We ran DFT-r2SCAN on magnesium and germanium co-doped AlN, rocksalt phase, at 8.33% and 8.33% of the cation sites, respectively (zero external stress, random alloy modelled by one Al40Mg4Ge4N48 SQS) (remark: the same calculation in r2SCAN+rVV10 missed its lab check) and found that its ΔE vs. wurtzite (B4) is 351.9 meV per formula unit.

When the recoil ejection of HfF from the surface of amorphous HfO2 with 2 F substituted for each O at 0.8 per nm², from the bare surface (outward normal recoil on the HfF moiety as a whole, bridging ligands shared with neighbours included, surface coordination 5 Hf-O/1 F-Hf, Hf 1.08 Å down from the highest atom, 1.19 nm² surface cell, 0 K) is calculated with DFT-r2SCAN (remark: a learned potential made the glass), the mean length of its Hf-O bonds to the surface before the kick is 2.11 Å, the length of the F-Hf bond anchoring it to the surface prior to recoil is 2.18 Å, the r(Hf–F) within the group, before the kick is 2.14 Å, the total QTAIM charge of the group prior to recoil is 1.84 e, the net Bader charge of the kicked hafnium atom prior to recoil is 2.60 e and the average Bader charge on the bonded Hf neighbours prior to recoil is 2.68 e.

We ran LAK on r²SCAN geometries on an O atom (bonded to 3 Ga; 3.08 Å from the defect) at an O vacancy (charge +2; the missing O was bonded to 3 Ga; nearest metals Ga at 1.9 Å, Ga at 1.9 Å, Ga at 2.0 Å, Ga at 3.1 Å and Ga at 3.2 Å) in amorphous Ga2O3 (remark: such values missed their lab check; a learned potential made the glass) and found that its C_Q(¹⁷O) is 4.24 MHz.

When an O atom (bonded to 1 In and 2 Ga; 3.16 Å from the defect) at an O vacancy holding one H (charge +1; as H on metal; the missing O was bonded to 1 In, 1 Ga and 1 Zn; nearest metals Ga at 1.8 Å, Zn at 1.9 Å, In at 2.3 Å, Ga at 3.2 Å and Ga at 3.5 Å) in amorphous In-Ga-Zn oxide (In:Ga:Zn = 3:2:1) is calculated with LAK on r²SCAN geometries (remark: such values missed their lab check; a learned potential made the glass), the C_Q(¹⁷O) is 4.42 MHz.

When an O atom (bonded to 1 In and 3 Zn at 1.95 to 2.11 Å) in amorphous In-Zn-O with In:Zn = 1:5 (quenched structure 6, no defects) is calculated with DFT-r2SCAN (remark: such values missed their lab check; a learned potential made the glass), the C_Q(¹⁷O) is -2.71 MHz and the electric-field-gradient (EFG) asymmetry η is 0.29.

We ran rev-vdW-DF2 on gaseous Nb(C11H19N2)3Cl2 (C11H19N2 has SMILES CC(C)(C)c1cc(C(C)(C)C)[n-]n1) (from the crystalline phase in P21/c with Z_prim = 4) and found that its molecular dipole moment is 1.54 D, its average niobium–chlorine bond length is 2.430 Å and its average niobium–nitrogen bond length is 2.121 Å.

We ran DFT (LDA) on Mg-Si co-doped wurtzite Al0.75Sc0.25N with 2.08% Mg and 2.08% Si on the cation sites (no applied stress, one quasirandom Al34Sc12SiMgN48 supercell, single-domain homogeneous reversal by way of the h-BN-type structure) (remark: not checked against measurements) and found that its transition-state energy for polarization switching, relative to the initial polar state is 83.4 meV per formula unit, its energy difference between the reversed and initial states at fixed dopant positions is 7.5 meV per formula unit and its ferroelectric polarization Ps along c, half of the total reversal 2P_s is 117.4 μC/cm².

When an O atom (bonded to 3 In; to 4 In without the defect; 2.71 Å from the defect) at an O vacancy (charge +2; the missing O was bonded to 4 In; nearest metals In at 2.3 Å, In at 2.5 Å, In at 2.7 Å, In at 2.8 Å and Zn at 3.1 Å) in amorphous In-Zn oxide (In:Zn = 1:1) is calculated with HSE06 on r²SCAN geometries (remark: such values missed their lab check; a learned potential made the glass; includes a lasting rearrangement of the glass), the C_Q(¹⁷O) is 5.37 MHz.

We ran DFT-r2SCAN on an In atom (bonded to 6 O; 2.60 Å from the defect) at interstitial H (charge +1; as a hydroxyl; nearest metals Zn at 2.4 Å, Zn at 2.5 Å, Zn at 2.5 Å, In at 2.6 Å and In at 2.7 Å) in amorphous In-Ga-Zn oxide (In:Ga:Zn = 5:1:3) (remark: such values missed their lab check, which had only other elements; a learned potential made the glass; the structure isn't a minimum in HSE06; includes a lasting rearrangement of the glass) and found that its ¹¹⁵In quadrupolar coupling constant C_Q is -176 MHz and its electric-field-gradient (EFG) asymmetry η is 0.60.

When substitutional lithium on an tantalum site in a-Ta75Si25 (site-averaged) is calculated with DFT-r2SCAN (remark: not checked against measurements; a learned potential made the glass; sites were chosen for an easy hop of the host's atom), the dopant–vacancy pair binding energy, adjacent Ta vacancy, positive if attractive is 0.20 eV, the barrier to jump into a neighbouring Ta vacancy is 0.16 eV and the vacancy-hop activation energy relative to Ta self-diffusion (migration barrier difference minus binding energy) is -0.55 eV.

We ran transition-state theory with Eckart tunneling on PBE0-D3(BJ)//ωB97X-D3(BJ) on the metathesis reaction SnCl2 + GeH4 → SnHCl + GeH3Cl in the gas phase (remark: not checked against measurements) and found that its log10(k∞/cm³ molecule⁻¹ s⁻¹) at 100 °C is -25.5, its log10(k∞/cm³ molecule⁻¹ s⁻¹) at 200 °C is -22.9, its log10(k∞/cm³ molecule⁻¹ s⁻¹) at 300 °C is -21.2 and its log10(k∞/cm³ molecule⁻¹ s⁻¹) at 400 °C is -19.9.

When a defect pair of an In vacancy and O-site N in indium gallium zinc oxide [P2/m] (Ga and Zn ordered in rows, charge -1, spin 1/2, on the In site with 6 O at a mean 2.19 Å and the O site with 1 Ga and 3 In at a mean 2.15 Å, about C1 symmetry, nucleus: Zn with 4 O at 1.93 to 2.10 Å, 2.92 Å from the atom with the most spin) is calculated with DFT-HSE06 (remark: this charge is never the stable one; the isotropic part lacks core polarization), the isotropic part of the zinc-67 hyperfine coupling is -1.69 MHz and the Zn-67 anisotropic HFCC A_dip (A∥ = A_iso + 2A_dip) is 0.33 MHz.